Computed values

According to r²SCAN, CaCdSi2O6 [P4/mmm] (SL with (m, n) = (2, 2)) has a volume of 9.1 Å3/atom.
At the GGA-PBEsol level, ScInTeSe [Pm] (SL with (m, n) = (1, 1)) shows a formation energy from the elements of -0.83 eV/atom.